{"compound": "Hf6CuZn5", "space_group": "No. 12", "method": "LDA", "DOS within ~0.4 eV of E_F [states/eV per atom]": 0.723}
{"compound": "LaV6Sn6", "space_group": "No. 191", "method": "r²SCAN+rVV10+SOC", "DOS within ~0.4 eV of E_F [states/eV per atom]": 0.595}